Al$_{4}$GaInP$_{2}$Sb$_{4}$ in Cm by LDA (remark: doubtful) => electron band mass 0.08 mₑ
Y$_{2}$Se$_{2}$Te in P$\bar{3}$m1 by GGA-PBEsol => electron band mass 0.39 mₑ
Sr$_{2}$Ba$_{2}$AsSbBr$_{2}$ in P2/m by r²SCAN => electron band mass 0.44 mₑ
CsAcOSe in R3m by r²SCAN => electron band mass 0.40 mₑ